First-principles data

Task: estimate the r²SCAN-L result for a neutral Zn vacancy defect (site 1 of 3) in Zn3CaF8 (Cm, monoclinic) (periodic cell with 36 atoms) (remark: doubtful).
Answer: cell spin magnetic moment 2 μ_B